TiMoSi2 (space group Pmm2) was studied in r²SCAN, where its volume equals 15 Å³ per atom.